Computed values

At the ωB97M-V/C-PCM//B3LYP-D4 level, the aqueous cleavage of the Al-O bond of Al(OH)2(H2O)-OSi(OH)3 (a cluster model of a silicate of Al) by NH2OH (by its O) (3 additional explicit waters, etchant concentration 1 mol/L, via initial coordination of the entering group to the metal) (remark: this method missed its lab check; the change with temperature is unreliable; the metal has fewer neighbors than in many solids, so may react far more easily than its film; the metal may hold too few waters; ωB97M-V's barriers on metals are below measured ones; forms with a further bridge, which can be much lower, were left out) shows a log10 of the Eyring rate constant per bond (s⁻¹) at 80 °C and 1 M etchant of 3.5.
According to r2SCAN+rVV10, SiMe3(NMe2) adsorbed on β-Si3N4(0001) with 6.0 OH and 6.0 NH per nm² (molecular adsorption, coverage 0.67 nm⁻²) (remark: the surface is metastable, as it has a lower form) has a d_min(H···N) for O-H···N hydrogen bonds donated by the surface of 1.51 angstrom, a largest change in d(Si–N) from the free to the adsorbed molecule of 0.048 angstrom, a largest change in d(C–N) from the free to the adsorbed molecule of 0.020 angstrom and a largest change in d(Si–C) from the free to the adsorbed molecule of -0.018 angstrom.